| Compound | Space group | System | Method | Theoretical bandgap [eV] |
|---|---|---|---|---|
| GaAlN2 | P3m1 | +3% biaxial strain in the (0001) plane, other dimensions held | B3LYP | 4.12 |
| ZnSnO2 | P4mm, No. 99 | - | HSE06@PBE | 2.29 |